| crystal | case | functional | remark | segregation energy per Be atom from the film center, negative if favored [eV per Be] |
|---|---|---|---|---|
| a free-standing (10-10) film of 6 cation layers cut from wurtzite (P63mc) ZnO | 2×1 cell, bare, doped with 1 Be for Zn per 34 Å² cell, dopants in the outermost cation layer | r²SCAN on r²SCAN+rVV10 geometries | the same calculation in r2SCAN+rVV10 missed its lab check | -0.357 |